{"compound": "Co6HfSi6TiZr", "space_group": "#42", "method": "DFT-PBEsol", "average DOS within approximately ±0.4 eV of the Fermi level [states/eV per atom]": 0.583, "ΔE_mix vs. Fmmm Co6HfZr2Si6 and Fmmm Co6HfTi2Si6 [meV per atom]": 1.799}
{"compound": "MgO4V2", "space_group": "#141", "system": "tungsten-for-vanadium substitution (W_V), sublattice concentration 1/8", "method": "DFT-PBEsol", "average DOS within approximately ±0.4 eV of the Fermi level [states/eV per atom]": 0.560, "spin polarization near the Fermi level [%]": 3.30, "net spin magnetisation per cell [Bohr magnetons]": 2.233, "largest atomic spin magnetic moment [Bohr magnetons]": 1.466}